Simulation summary

HSE06 run on alpha-La2S3 finished: computed min. direct gap = 1.72 eV, computed SOC-corrected band gap = 1.68 eV [experimental value: La2S3 (phase not stated): band gap 2.7 eV; La2S3 (γ, Th3P4-defect structure, I-43d): optical gap 2.9 eV]
r2SCAN run on orthorhombic DyThNi4 [Pmmm] finished: width of the photon-energy range with indefinite permittivity = 0.00 eV, chroma in the L*a*b* color space = 3, CIELAB lightness = 82, a* = -1, colour coordinate b* = 3, lowest of the three principal plasma energies = 2.86 eV
r2SCAN run on MgSn3Sb3As [P4mm] finished: mass per unit volume = 5.96 g/cm3, ΔE vs. competing phases = 146 meV atom⁻¹, cohesive energy of the solid = 2.79 eV/atom, electronic density of states at the Fermi level N(EF) = 0.40 per eV per atom
Boltzmann equation in PET-MAD, on a structure that the potential relaxed and DFT didn't run on Cd2SbP3 [P41], temperature: 300 finished: directionally averaged lattice contribution to the thermal conductivity at 300 K (MLFF + BTE) = 2.55 W/(m K), lattice thermal conductivity along the most conductive direction at 300 K from the Boltzmann transport equation with a machine-learned potential = 2.56 W/(m K), lowest directional lattice thermal conductivity at 300 K from the Boltzmann transport equation with a machine-learning interatomic potential = 2.52 W/(m K), max/min LTC anisotropy at 300 K (MLIP-BTE) = 1.02, mean phonon thermal conductivity κph at 300 K for isotopically pure material (Boltzmann transport, machine-learned force field) = 2.57 W/(m K), average phonon broadening relative to mode frequency at 300 K from the BTE with a machine-learning force field = 1.73 %
r2SCAN+U run on KSrIrWO6 [F-43m] finished: computed bandgap energy = 1.6 eV
r2SCAN+U run on monoclinic MnV5O12 [C2/m] finished: average volume per atom = 12 Å3/atom
r2SCAN run on orthorhombic PrZn2 [Imma] finished: spread of SC gap Δ(k) over the FS, r2SCAN = 30 %, intrinsic coherence length ξ0 from r²SCAN = 60 nm, intrinsic London penetration depth calculated with r²SCAN = 69 nm, r2SCAN-calculated λ × mean-squared phonon energy = 114 meV², logarithmic average phonon frequency ω_log = 9.8 meV
r2SCAN run on MgHf3N [Cmcm] finished: incompressibility = 123 GPa
Boltzmann equation in PET-MAD, on a structure that the potential relaxed and DFT didn't run on TlHfVO5 [P-1], temperature: 300 finished: relative coherence contribution to the lattice thermal conductivity at 300 K (BTE, machine-learned potential) = 9.81 %, 4-phonon scattering normalised by total scattering for heat-transporting modes at 300 K (phonon Boltzmann equation, MLFF) = 8.6 %, MFP below which phonons contribute 50% of κ_lat at 300 K (ML potential, BTE) = 18.0 nm, aa component of the lattice thermal conductivity tensor at 300 K (phonon Boltzmann equation, ML interatomic potential) = 2.77 W/(m K), κph,b (300 K, MLIP + BTE) = 2.32 W/(m K), lattice contribution to the c-axis thermal conductivity at 300 K from Boltzmann transport theory with a machine learning potential (MLP) = 2.81 W/(m K)
phonons alone in r2SCAN, at 300 K run on orthorhombic Ca3MgPd3 [Cmcm], spin-orbit: if heavy finished: phonon-limited electrical resistivity at 300 K (r2SCAN, including any spin-orbit correction) = 12.16 uOhm cm, electron λ_mfp (300 K, r2SCAN, any SOC correction applied) = 18.7 nm
r2SCAN+rVV10 run on monoclinic Sr4Dy4AgCu2AuTe6Se6 [Pm] finished: lattice contribution to the thermal conductivity at 300 K, maximized over direction (Boltzmann equation, r2SCAN functional) = 0.98 W/(m K)
Boltzmann equation in r2SCAN+rVV10 run on TlCuHfTe3 [Pnma] finished: off-diagonal fraction κOD/κL at 300 K (BTE, r2SCAN) = 27.10 %, κL,max/κL,min at 300 K (r2SCAN, BTE) = 3.97, smallest principal value of the lattice thermal conductivity tensor at 300 K from the Boltzmann transport equation with r²SCAN = 0.21 W/(m K), mean relative phonon linewidth at 300 K (BTE, r2SCAN) = 5.20 %, average lattice thermal conductivity at 300 K from the Boltzmann transport equation with r2SCAN = 0.46 W/(m K)
Boltzmann equation in the hybrid HSE06 run on cubic LaAuSn [F-43m], temperature: 300 finished: mean phonon thermal conductivity at 300 K from Boltzmann transport with the HSE06 hybrid functional = 3.06 W/(m K), smallest eigenvalue of κ_lat (HSE06, phonon BTE, T = 300 K) = 3.06 W/(m K), κL anisotropy (max/min) at 300 K from the HSE06 phonon BTE = 1.00, HSE06 average phonon linewidth-to-frequency ratio at 300 K = 1.8 %, proportion of lattice thermal conductivity due to interband phonon tunnelling at 300 K (Boltzmann transport, HSE06) = 1.62 %
HSE06 run on Pb5Cu2Se6 [C2/m] finished: computed min. direct gap = 0.59 eV, mass per unit volume = 7.95 g/cm3, ΔE vs. competing phases = 10 meV atom⁻¹
r2SCAN run on Sc2NF2 [P-3m1] finished: magnetization M = 0.0 μB per atom
r2SCAN run on monoclinic TaAsP [C2/m] finished: average volume per atom = 17 Å3/atom